First-principles data

formula	symmetry	theory	result
C3H11MnNO8P2	P-1	r2SCAN+U+rVV10	electron effective mass at 25° from [1−10] 0.75 m₀; effective mass of electrons at an angle of 4° to the normal of the ab plane 0.92 m₀; electron effective mass at 2° from [110] 1.7 m₀
Ti2O(PO4)2·H2O	P2_1	r2SCAN	minimum hydrogen–oxygen bond distance d_min 0.98 Å; minimum phosphorus–oxygen bond distance d_min 1.53 Å; minimum titanium–oxygen bond distance d_min 1.79 Å
Au1 Pt5 Zn2	Pbam	r2SCAN	Im ε_inter at ħω = 0.5 eV 97; Im ε_inter at ħω = 0.75 eV 46; Im ε_inter at ħω = 1 eV 33; Im ε_inter at ħω = 1.25 eV 29; Im ε_inter at ħω = 1.5 eV 26; Im ε_inter at ħω = 2 eV 33
Cs1 Fe1 Mo2 O8	P-3	r2SCAN+U	oxygen 2p occupation number per atom 4.8; O 2p-band center vs. VBM (occupied states) -1.88 eV
As1 H1 O5 Sr1 Zn1	P2_12_12_1	r2SCAN	average volume per atom 11.9 Å^3/atom
La3As5O12	I-43m	r2SCAN	m*_DOS (electrons) 1.4 m₀; conduction band effective density of states N_c at 300 K 4.3e+19 per cm³; gap to the next-higher conduction band 0.43 eV; hole effective mass m_p* 14 m₀; m_dh* 15 m₀; valence-band effective DOS at 300 K 1.4e+21 per cm³
Bi2 Cs1 Na1 Pt1	Cmcm	r2SCAN+rVV10	⟨q_Bader⟩(Cs) 0.67 e; ⟨q_Bader⟩(Na) 0.83 e; ⟨q_Bader⟩(Pt) -0.88 e; ⟨q_Bader⟩(Bi) -0.31 e
Sc3C2F	Immm	r2SCAN	⟨q_Bader⟩(Sc) 1.76 e; ⟨q_Bader⟩(C) -2.19 e; ⟨q_Bader⟩(F) -0.90 e
Dy1 Pd1 Zn1	P-62m	r2SCAN	ρλ along the worst axis 20.2 ×10⁻¹⁶ Ω m²
Ge1 Mn1 N1 O1	P4/nmm	r2SCAN+rVV10	electric field gradient (EFG) V_zz at nitrogen nuclei -0.06 ×10²¹ V/m²; asymmetry parameter of the electric field gradient at N 0.00; absolute value of eQV_zz/h at the nitrogen nucleus 0.029 MHz; highest-frequency N NQR line 0.022 MHz
K3NdY2Se6	C2/m	r2SCAN+rVV10	effective mass of electrons along the crystallographic b axis 0.48 m₀; electron effective mass along the a axis 0.48 m₀; m_e* (⊥ ab) 0.73 m₀
C1 Cl2 N2 Pb1 Sr1	Cm	r2SCAN shifted to the HSE06 gap+SOC	direct-transition absorption onset at α = 1 × 10⁴ cm⁻¹ 3.52 eV; theoretical energy difference ΔE (absorption onset minus band gap) 0.05 eV; direct-transition absorption onset at α = 10 × 10⁴ cm⁻¹ 4.11 eV; direct absorption coefficient at 589 nm 0.00 per μm; ideal solar conversion efficiency of a 0.5 micron thick PV cell without phonon-assisted absorption 1.1 %
Sb5 Sn4 Zn1	R3m	r2SCAN+rVV10	Im ε_inter at ħω = 3 eV 16; Im ε_inter at ħω = 5 eV 7.6
Pt5 Rh4 Ti4	I4/m	r2SCAN	C_abs/V of a small sphere in water (400–700 nm) 8.1 μm²/μm³; C_abs/V of a small sphere in water (700–1350 nm) 3.3 μm²/μm³
Hf2 Ir1 Si2	Immm	r2SCAN	formation enthalpy -1.00 eV atom⁻¹
Ca2 Ni3 Sn2	Pmma	r2SCAN	Im ε_inter at ħω = 3 eV 6.5; Im ε_inter at ħω = 5 eV 5.4
CsRbCdGe	Amm2	r2SCAN	electric field gradient (EFG) V_zz at cesium nuclei -5.58 ×10²¹ V/m²; asymmetry parameter of the electric field gradient at Cs 0.03; absolute value of eQV_zz/h at the cesium nucleus 0.463 MHz; highest-frequency Cs NQR line 0.099 MHz; electric field gradient (EFG) V_zz at rubidium nuclei -2.48 ×10²¹ V/m²; asymmetry parameter of the electric field gradient at Rb 0.07
YMgPd2	Fm-3m	r2SCAN	average volume per atom 18.9 Å^3/atom
C1 La5 Pb3	P6_3/mcm	r2SCAN	net spin moment 0.12 μB/atom
C9H7BrO2	P1	r2SCAN+rVV10	compression modulus 14 GPa
Cr1 Pt1 Ti2	P4/mmm	r2SCAN	average volume of titanium atoms by Bader partitioning 10.2 Å³; average volume of chromium atoms by Bader partitioning 16.2 Å³; average volume of platinum atoms by Bader partitioning 22.3 Å³
YMgGa3	I-4m2	r2SCAN	ε′(633 nm) -0.11; absorptive part ε_2 of the complex permittivity for 633 nm light 27
Cu3 Ga1 Ge4 La2	P-4m2	r2SCAN	Im ε_inter at ħω = 3 eV 16; Im ε_inter at ħω = 5 eV 9.3
Ca3 N1 Si1	Pm-3m	r2SCAN	Im ε_inter at ħω = 0.5 eV 14; Im ε_inter at ħω = 0.75 eV 15; Im ε_inter at ħω = 1 eV 9.0; Im ε_inter at ħω = 1.25 eV 3.9; Im ε_inter at ħω = 1.5 eV 3.1; Im ε_inter at ħω = 2 eV 1.5